DFT results

formula & theory & remark & 0 K bond dissociation energy [eV] \\
\hline
gas-phase dissociation Ti(SiH3)(OMe)3 → Ti(OMe)3 + SiH3 & ωB97M-V//ωB97X-D3(BJ) & not checked against measurements & 1.97 \\